First-principles data

Crystal	Symmetry	Case	Functional	Remark	Maximum zone-center phonon frequency (no LO-TO splitting) [cm-1]
In3Al2Sb2As3	R3m	uniaxial strain ε = -1% along [1-100]	DFT-r2SCAN	without LO-TO splitting	359
BaZnBO3F	P-6	+3% equibiaxial strain in (11-20)	DFT-r2SCAN	without LO-TO splitting	1239
CsGaSe2	C2/c	under 0.5 GPa	DFT-PBEsol	without LO-TO splitting	285
Sc3Mn2Zn	P4/mmm	-	DFT-PBEsol	without LO-TO splitting	241
Fr2KAsH2F4	I4/mmm	-	DFT-PBEsol	without LO-TO splitting	1194
CdZnSn2Bi4	I-4	at 4.5 GPa	DFT-r2SCAN	without LO-TO splitting	191
CsCdCuSe2	Cmme	-	PET-OMat-S (machine-learned potential)	without LO-TO splitting	297
Ca2TaN3	C2/c	-	DFT-PBEsol	without LO-TO splitting	763